Computed values

According to HSE, Ge_{C}-Mg_{C} in cubic diamond (C) (charge -1, spin 1/2, about Cs symmetry, nucleus: C with 4 C at 1.55 to 1.58 Å, 2.56 Å from the atom with the most spin, mean of 2 alike) has an isotropic ¹³C hyperfine coupling a of 18.9 MHz, an axial ¹³C hyperfine coupling b (A∥ = a + 2b) of 1.41 MHz, a net spin on the atom (in its Voronoi cell) of 0.012 electrons, a net s spin on the atom (in its PAW sphere) of 0.003 electrons and a net p spin on the atom (in its PAW sphere) of 0.006 electrons.
According to HSE, Se_{C} in 4H-SiC (4H polytype, charge +1, spin 1/2, on the hexagonal site of C, about Cs symmetry, nucleus: C with 4 Si at 1.84 to 1.89 Å, 1.84 Å from the atom with the most spin, mean of 2 alike) has an isotropic ¹³C hyperfine coupling a of 20.8 MHz, an axial ¹³C hyperfine coupling b (A∥ = a + 2b) of 1.82 MHz, a net spin on the atom (in its Voronoi cell) of 0.026 electrons, a net s spin on the atom (in its PAW sphere) of 0.003 electrons and a net p spin on the atom (in its PAW sphere) of 0.004 electrons.